Calculated properties

Compound; Symmetry; Method; Formation enthalpy [eV atom⁻¹]
WOI₂; No. 64; r2SCAN+rVV10; -0.80
aluminum tin nitride (Al₂Sn₃N₄); No. 160; r2SCAN+rVV10; -0.66
scandium sulfide (ScS₂); No. 2; r2SCAN+rVV10; -1.79
Y₂GeS; No. 141; r2SCAN+rVV10; -1.75
NaAgCuAuS2; P21/c; r2SCAN; -0.48
Ge₂NbO₆; No. 15; r2SCAN; -2.13
Na8CaIn6TiS16; P2/m; HSE06; -1.14
Rb₂K₂ZrPo₄; No. 62; r2SCAN; -1.06
tin molybdenum oxide (SnMo₂O₆); No. 14; r2SCAN; -2.02
hafnium tungsten nitride (Hf₃WN₆); No. 33; r2SCAN; -1.35
CuInSn₂SiN₄; No. 14; r2SCAN+rVV10; -0.29
Zn2FeScO5; P2/m; r2SCAN+U; -2.31